{"compound": "tantalum tungsten germanide Ta₂WGe₆", "space_group": "C222", "method": "SCAN+rVV10", "DOS within ~0.2 eV of E_F [states/eV per atom]": 0.292}
{"compound": "PdAuNiSn₂ intermetallic", "space_group": "P3m1", "system": "(112̄0) facet, 4.4 Å thick film", "method": "PBEsol", "surface energy [J m-2]": 0.96}
{"compound": "V4Cr5", "space_group": "I4/mmm", "system": "(110) surface, 18.3 Å film", "method": "HSE06", "remark": "doubtful: it includes the strain energy of another functional's geometry", "surface energy [J m-2]": 3.20}
{"compound": "chalcopyrite CuInSe2", "space_group": "I-42d", "system": "Ni substituting for Cu, 25% Ni", "method": "PBE0-1/3", "total magnetization of the cell [Bohr magnetons]": 1, "max. atomic spin moment m_s [Bohr magnetons]": 0.967}
{"compound": "B-V₂O₅", "space_group": "C2/c", "system": "bismuth at the vanadium position, 1-in-8 replacement", "method": "r2SCAN+SOC", "theoretical largest gap near E_F [eV]": 1.676, "theoretical gap between the highest occupied and lowest unoccupied levels [eV]": 1.676, "experiment": "V2O5 (phase not stated): optical gap 2.2 eV (undoped)"}
{"compound": "Mg5ZnO6", "space_group": "R32", "system": "neutral Mg-on-Zn antisite, 48-atom cell", "method": "HSE06", "theoretical largest gap near E_F [eV]": 4.604, "theoretical gap between the highest occupied and lowest unoccupied levels [eV]": 4.604}
{"compound": "Cu₂Ga₂STe₃", "space_group": "C2", "system": "zinc at the copper position, 1-in-8 replacement", "method": "LDA", "theoretical gap between the highest occupied and lowest unoccupied levels [eV]": 0.000}
{"compound": "scandium zirconium titanium silicide ScZr₄TiSi₄", "space_group": "P4/m", "system": "germanium at the silicon position, 1-in-16 replacement", "method": "PBEsol", "substitution energy [eV]": 0.13}
{"compound": "lanthanum gallium telluride La₂GaTe", "space_group": "R3̄m", "system": "(112̄0) facet, 6.5 Å thick film", "method": "HSE06", "remark": "doubtful: it includes the strain energy of another functional's geometry", "surface energy [J m-2]": 0.85}
{"compound": "Co3Pd2", "space_group": "P-6m2", "method": "PBEsol", "formation enthalpy [eV/atom]": 0.09}
{"compound": "Sr₄SbTe₂Cl", "space_group": "I4/mmm", "system": "(1 0 0) facet, 6.5 Å thick film", "method": "HSE06", "theoretical VBM–CBM gap [eV]": 2.13}
{"compound": "zirconium vanadium molybdenum nitride ZrV₃Mo₂N₆", "space_group": "P3m1", "method": "TM", "DOS within ~0.4 eV of E_F [states/eV per atom]": 0.521}